Calculated properties

rhombohedral Hf2Nb2VC5 in R3m, no. 160
functional: LDA
average DOS within approximately ±0.4 eV of the Fermi level: 0.350 states/eV per atom

MoVS4, 2D sheet
functional: HSE
work function Φ: 6.14 eV

InPbClI2, 2D sheet
functional: sX-LDA
conduction band minimum below the vacuum level: 3.54 eV

MgAl2O4 in Cmcm, As substituting for O (next to 4 Al), 1 in 40
functional: GGA-PBEsol
total spin moment per cell: 1 Bohr magnetons
highest spin moment of any atom: 0.349 Bohr magnetons